First-principles data

1. the gas-phase dissociative electron attachment e⁻ + CH2FCH2 → CH2FCH⁻ (as loosely held pieces) + H, parent molecule: 2-fluoroethyl radical: B2GP-PLYP-D3(BJ)//ωB97X-D3(BJ) (remark: not checked against measurements) 0 K thermochemical threshold energy 2.55 eV
2. freestanding (100)-oriented Hf0.5Zr0.5O2 thin film 8 cation layers thick, cut from the ferroelectric orthorhombic Pca2_1 phase, polar axis c, Hf and Zr in alternate planes, with 2 H2O taken up on each face per 26 Å² cell: r²SCAN+rVV10 (remark: this method missed its lab check) surface energy (mean of both faces, relative to the crystal and free H2O at 0 K) -0.1 J/m², E_ads per H2O on the clean slab (negative if exothermic) -1.552 eV
3. reaction Hf(Cp)* → Hf* + (Cp)* on Hf/N-terminated HfN(100): r²SCAN+rVV10//rev-vdW-DF2 (remark: the same calculation in rev-vdW-DF2 missed its lab check; the program warned about an electronic state; the saddle has no imaginary mode on a rigid slab; close to its periodic image, so may depend on the cell's size; a much lower path may exist) activation energy from the adsorbed reactant 1.68 eV
4. (110)-oriented silicon in which every top surface atom carries one H atom, etch step (*Si)(*SiH)SiF2 + HF(g) + HF(g) → (*SiH)SiF3 + *SiH + HF(g) (HF breaking the Si-Si back bond, with a second HF as the proton's relay; once the site has reacted with 1 HF), 1.25 nm² cell: r²SCAN+rVV10 (remark: this method missed its lab check on barriers; a higher saddle may lie on the way) activation energy from the adsorbed state 1.34 eV, transition-state energy relative to the separated reactants 0.59 eV, energy barrier for the reverse reaction, starting from an intermediate 2.84 eV
5. W (Im-3m), N–vacancy complex, N next to 5 W: DFT (r2SCAN) (remark: not checked against measurements) vacancy trapping energy of interstitial nitrogen neglecting zero-point energy (positive when trapping is favorable) 2.62 eV, interstitial N–vacancy binding energy including zero-point energy (positive = attractive) 2.62 eV
6. bare monoclinic HfO2(-111), surface Hf atom (bonded to 6 O; 1.4 Å below the surface's top heavy atom; one of 9 alike): HSE06 ΔSCF on r²SCAN+rVV10 geometries (remark: its lab check passed, but had no case like this; its calibration, in a metal, may not carry over; less sure for a transition metal in a compound) vacuum-referenced Hf 4f7/2 core-level binding energy calibrated against one experimental peak 21.66 eV
7. Si substituting for Ti at the coincidence interface of C54 TiSi2(001) with Ti-terminated TiN(111), one antisite atom per 1.38 nm², matched at 7:19 surface cells, rotated by 4.2°, TiN strained by -3.1% and -3.6%, with a the shortest axis and c the longest: DFT (r2SCAN) (remark: not checked against measurements; an idealized interface, with no sites tried inside the TiN; the host has moments that may be an artifact; the interface was relaxed in a higher electronic state; the conductor would break within itself first) antisite segregation energy to the free TiSi2 fracture surface relative to a substitutional site in bulk TiSi2 (negative if bound) -3.99 eV
8. gas-phase dissociative electron attachment e⁻ + Ti(NMe2)(OH) → Ti(NMe2) + OH⁻: PBE0-D3(BJ)//ωB97X-D3(BJ) (remark: not checked against measurements; a ground state's spin is unsure) 0 K thermochemical threshold energy 3.51 eV